At the PBEsol at r2SCAN's lattice level, a N atom occupying an O lattice site adjacent to an O vacancy defect in c-In2O3 (q = +1, point group C1) shows an average N–In bond length over 3 bonds to the defect N of 2.126 Å.